Calculated properties

Formula, Space group, System, Theory, Remark, Result
SiC, P63mc, "stacking fault (5,2) on (0001), 4H polytype, Zhdanov numbers counted towards the Si face", DFT-r2SCAN, not checked against measurements, planar fault energy -0.8 mJ/m²
gas-phase formation of W(SiCl3)F5 and HF from WF6 and SiHCl3 by silylation, -, -, PBE0-D3(BJ)//ωB97X-D3(BJ), not checked against measurements, "enthalpy of activation at 298 K (singlet pathway, from separated reactants) 216.6 kJ mol⁻¹"
"β-Si3N4(0001) surface with OH and NH densities of 6.0 and 6.0 nm⁻², respectively", -, "tetrakis(tert-butoxo)hafnium adsorbed, lateral cell area: 1.50 nm²", rev-vdW-DF2//r²SCAN+rVV10, not checked against measurements; the slab has a lower form, energy change on adsorption of the intact molecule (negative if bound) -0.84 eV
the gas-phase reaction ZnEt2 + HF → ZnEtF + C2H6, -, -, PBE0-D3(BJ), not checked against measurements, reaction enthalpy at 298 K -112.3 kJ mol⁻¹; reaction entropy at 298 K and 1 bar -2 J/(mol K)
the gas-phase ion-pair formation e⁻ + n-C3F7OCH3 → CH3OCFCF2CF3⁺ + F⁻ + e⁻, -, parent molecule: heptafluoropropyl methyl ether, r²SCAN-D4//ωB97X-D3(BJ), not checked against measurements, thermodynamic energy threshold E_thr at 0 K 9.22 eV
the reaction CH3CH2OH* + N(CH3)2* → HN(CH3)2* + CH3CH2O* on Mo(110), -, -, RPBE//rev-vdW-DF2, -, activation barrier with respect to the separately adsorbed reactants 0.44 eV
(2×2) N-adatom reconstruction of InN(0001) (otherwise H-covered), -, "reaction NH2* + H* → NH3(g) (recombinative desorption) at an adatom and the nearest rest atom (N-H and In-NH2), 1.30 nm² slab cell", r²SCAN+rVV10, not checked against measurements, pre-desorption reaction energy (to adsorbed products) 1.63 eV
"unsaturated bond on a Ga atom bonded to three N atoms, close to the interface of Al2O3 on Al0.25Ga0.75N(0001)", -, "0.9 Å into the Al0.25Ga0.75N from interface 1, the Ga face, (0001), of Al0.25Ga0.75N against Al2O3, total charge 0, reaction: Ga-H + H2O → Ga-OH + H2", r²SCAN+rVV10, one path at one site in one model; not checked against measurements, "initial-state energy EIS referenced to the isolated neutral passivated dangling bond and H2O(g) 0.16 eV; energy at the top of the reaction barrier, taking the isolated uncharged passivated site plus H2O in vacuum as zero 0.93 eV"
LaRu2Al2B, P4/mmm, r2SCAN-relaxed structure, DFT-r2SCAN, -, "ballistic-limit conductance per cross-sectional area, current crossing the (001) plane 0.341 ×10¹⁵ S/m²; ballistic-limit conductance per cross-sectional area, current crossing the (100) plane 0.283 ×10¹⁵ S/m²; ballistic-limit conductance per cross-sectional area, current crossing the (110) plane 0.272 ×10¹⁵ S/m²; ballistic-limit conductance per cross-sectional area, current crossing the (101) plane 0.321 ×10¹⁵ S/m²; ballistic-limit conductance per cross-sectional area, current crossing the (111) plane 0.301 ×10¹⁵ S/m²"
amorphous SiO2 substrate (OH density 4.1/nm²) after the tetrakis(dimethylamino)molybdenum precursor chemisorbs on O-H* and loses one ligand as dimethylamine to leave O-Mo(NMe2)3*, -, "reaction Mo(NMe2)3* + H2 → MoH(NMe2)2* + HNMe2, supercell area 1.45 nm², p_gas = 10 Pa", transition-state theory on optB88-vdW//r²SCAN+rVV10, not checked against measurements; a structure isn't fully relaxed; one patch of a glass that a learned potential made; the adsorbed molecule has a nearly broken bond; the slab has a lower form, Arrhenius activation energy of the surface reaction starting from the adsorbed state at 250 °C 1.06 eV; decadic logarithm of the rate coefficient in s⁻¹ for reaction out of the adsorbed state at 250 °C 3.6
"the aqueous conversion of [ZrF2(OH)3(H2O)]⁻ (octahedral, singlet) to [ZrF2(OH)3(H2O)2]⁻ (pentagonal bipyramidal, singlet)", -, balanced by liquid water, ωB97M-V/SMD//B3LYP-D4 with 12 explicit outer waters and a learned potential's vibrations, not checked against measurements; unsure by about 10 kJ/mol, standard ΔG at 25 °C 19.0 kJ mol⁻¹
net ALD reaction TaI5(g) + 13/8 Si2H6(g) → TaSi2(s) + 39/8 H2(g) + 5/4 SiI4(g), -, -, ωB97M(2) with measured sublimation enthalpies and rev-vdW-DF2's formation energy of the solid, the same calculation in ωB97M-V missed its lab check, ΔH(298 K) of reaction -2.03 eV
"Ir(111), with a quarter layer of O in fcc hollows (2×2)", -, "Cl atom (bonded to 2 Ir of the surface) of reacted SiCl4 (split into Cl3Si (on Ir and O) and Cl (on Ir)), coverage 0.98 per nm²", r²SCAN on r²SCAN+rVV10 geometries, other products may be lower, "ground-state QTAIM charge of Cl -0.35 e; Cl Bader charge (core-hole state, incl. hole charge) 0.03 e; change in adsorbate Bader electron population from the ground state to the core-hole state (overestimates electron transfer) 0.63"
Ru(10-15) with adsorbed CH2C(O)NC, -, -, rev-vdW-DF2, -, q_Bader(ads) -1.13 e; adsorption-induced work function change at a coverage of one adsorbate per 1.35 nm² 0.03 eV; ω_max of the adsorbate (harmonic) 3132 cm^-1
B-Nb2O5, C2/c, -, RPBE//rev-vdW-DF2, not checked against measurements; has imaginary modes, "ΔfH at T = 298 K, harmonic, referenced to Nb(s) + O2(g) at p(O2) = 1 bar -2.456 eV atom⁻¹"
Co(0001) (clean surface), -, "ordered monolayer of the carboxylic acid C13H26O2 (R-COOH → RCOO* + ½ H2, R = dodecyl), Γ = 4.76 molecules nm⁻², 1/cell", optB88-vdW on rev-vdW-DF2 geometries, this kind of calculation missed its lab check; such changes were mostly too negative; noisy by about 0.05 eV, work function shift ΔΦ on coating -1.54 eV
Ga2O3 (amorphous), -, "O atom (bonded to 3 Ga; 1.56 Å from the defect) at an O vacancy holding two H (charge +2; as one H on metal and a hydroxyl; the missing O was bonded to 4 Ga; nearest metals Ga at 1.8 Å, Ga at 2.1 Å, Ga at 2.2 Å, Ga at 2.4 Å and Ga at 3.3 Å)", DFT-r2SCAN, such values missed their lab check; a learned potential made the glass, ¹⁷O QCC (C_Q) 4.40 MHz; asymmetry parameter of the nuclear quadrupole interaction 0.44
reaction SiC* → C* + Si* on Ni-terminated δ-Ni2Si(100) (axes b < a < c), -, -, harmonic transition-state theory on r²SCAN+rVV10//rev-vdW-DF2, the same calculation in rev-vdW-DF2 missed its lab check on barriers; the surface itself rearranges, log10 of the forward rate coefficient in s⁻¹ at 200 °C 9.5; log10 of the forward rate coefficient in s⁻¹ at 300 °C 10.0; log10 of the forward rate coefficient in s⁻¹ at 400 °C 10.4; log10 of the backward rate constant in site⁻¹ s⁻¹ at 300 °C and unit coverages 9.8
reaction Ta(N(CH3)2)3(NH2)* → Ta(HN(CH3)2)(N(CH3)2)2(NH)* on N-terminated ε-TaN(10-11), -, -, r²SCAN+rVV10//rev-vdW-DF2, this method puts whole depositions too far uphill, "energy change of the surface reaction, each species adsorbed on its own -0.17 eV"
Si, -, "substitutional Sn atom adjacent to C at an interstitial site, charge 0, Cs symmetry, local vibrational mode: the 2nd highest of 3", DFT-r2SCAN, -, kinetic energy distribution (KED) fraction for the C atom in the defect 0.73; fractional contribution to the mode kinetic energy from a Si neighbour 1.74 Å away from the C of the defect 0.18; fractional contribution to the mode kinetic energy from a Si neighbour 1.78 Å away from the C of the defect 0.07; tilt of the defect C atom's oscillation direction away from ⟨111⟩ 27 deg
"SrTiO3/BaTiO3 superlattice (perovskite structure, (001) orientation)", -, "period of 2 + 2 cation planes, relaxed to zero stress", DFT (LDA), not checked against measurements, ΔEf w.r.t. 0.5 SrTiO3 + 0.5 BaTiO3 (both perovskite) 16.0 meV per formula unit
vacancy of W in free-standing monolayer WSe2 (2H) under 2% biaxial compression, -, -, dielectric-dependent range-separated hybrid r²SCAN, -, q_max (stable charge states) 1 e; lowest thermodynamically stable charge state -2 e
gas-phase reaction TeCl2 + NH3 → TeCl(NH2) + HCl, -, -, transition-state theory on PBE0-D3(BJ), not checked against measurements; the saddle lies below the separated products; the barrier from the reactants' complex may be much higher, base-10 logarithm of the per-molecule reaction rate in s⁻¹ at 200 °C and p(co-reactant) = 100 Pa 1.0; base-10 logarithm of the per-molecule reaction rate in s⁻¹ at 300 °C and p(co-reactant) = 100 Pa 1.2; base-10 logarithm of the per-molecule reaction rate in s⁻¹ at 400 °C and p(co-reactant) = 100 Pa 1.4
O⁻ production by DEA to gas-phase ReO2(NH2) with ReO(NH2) as the neutral fragment, -, -, PBE0-D3(BJ)//ωB97X-D3(BJ), not checked against measurements, thermodynamic energy threshold E_thr at 0 K 5.73 eV
uncovered W(100) substrate, -, "one impact of a neutral 15 eV He atom, θ = 0° from the surface normal, impact parameter b = 0.53 Å (W, top layer) and 1.73 Å (W, depth 1.5 Å), T_slab = 0 K, depth = 0 at the topmost host atom, negative above", r²SCAN molecular dynamics, "one trajectory, not a mean", ΔE_pot(t = 72.1 fs) 0.60 eV
gas-phase reaction Hf(CH3O)3Cp + SiF(OH)(OSiH3)2 → Hf(OSiF(OSiH3)2)(CH3O)3 + CpH, -, second reactant: a molecular model of a silanol beside a fluoride; surface modeled: silica, PBE0-D3(BJ)//ωB97X-D3(BJ), not checked against measurements, "enthalpy of activation at 298 K (singlet pathway, from separated reactants) 14.1 kJ mol⁻¹"
low-density amorphous InGaZnO4 (5.53 g/cm³), -, "In atom (with a share of the trapped electrons; neighbours O at 2.13, 2.17, 2.21 and 2.27 Å; nearest metal In at 2.76 Å; 2.05 Å from the defect) at an O vacancy (charge 0; the missing O was bonded to 4 In; nearest metals In at 2.0 Å, In at 2.1 Å, In at 2.5 Å, In at 2.5 Å and Ga at 3.5 Å)", LAK ΔSCF on r²SCAN geometries, not checked against measurements; a learned potential made the glass, In 3d binding energy relative to the average for indium in the defect-free film -0.05 eV
"Bi-substituted 4H-SiC (P63mc, 6.25% of C atoms replaced, dopant density 3.0×10²¹ cm⁻³)", -, "neutral dopant in a periodic supercell, hexagonal site with 4 Si neighbors, undoped r2SCAN lattice parameters, 3m site symmetry, without SOC", TASK on r²SCAN geometries, "not checked against measurements; another form is close in energy, and other methods may prefer it; the conduction band edge is ill-defined", doping-induced energy shift of the lowest sublevel of the split minority-spin conduction band minimum -3.179 eV; spectral weight w of the lowest-lying sublevel of the minority-spin conduction-band edge 8 %; shift of the second-lowest minority-spin CBM-derived level upon doping -0.430 eV; spectral weight of the second-lowest minority-spin level derived from the conduction-band edge 24 %; shift on doping of the third-lowest level into which the conduction band edge splits (minority spin) 0.247 eV; spectral weight of the third-lowest level into which the conduction band edge splits (minority spin) 28 %
Ta2N, P-31m, "F trapped at a vacancy of Ta, F coordination: 3 Ta + 3 N", DFT-r2SCAN, -, shortest fluorine-tantalum distance 2.09 Å; shortest fluorine-nitrogen distance 2.45 Å; F–vacancy distance (vacancy on the nearest ideal Ta site) 1.25 Å
removal of one oxygen atom from an isolated TeO2F molecule to leave TeOF, -, -, r²SCAN-D4//ωB97X-D3(BJ), not checked against measurements, bond cleavage energy at 0 K 2.67 eV
a single Mo adatom on Cu(111) with a quarter monolayer of S, -, -, transition-state theory on RPBE with r²SCAN+rVV10's prefactor, not checked against measurements; the added element's arrangement is assumed, single-path hopping rate in the most favourable direction at 25 °C 3.5e-14 s⁻¹; single-path hopping rate in the most favourable direction at 100 °C 7.7e-09 s⁻¹; single-path hopping rate in the most favourable direction at 250 °C 0.0095 s⁻¹; single-path hopping rate in the most favourable direction at 400 °C 23 s⁻¹
CoSi2, Fm-3m, "free-standing 0.42 nm diameter [100] nanowire, wire stoichiometry Co2Si4, 6 atoms in the 1D unit cell", RPBE on rescaled r²SCAN geometries, -, highest atom-resolved magnetic moment 0.77 μB; lowest signed atom-resolved magnetic moment (positive along the largest moment) 0.02 μB; net total of the atom-resolved magnetic moments (6-atom cell) 1.62 μB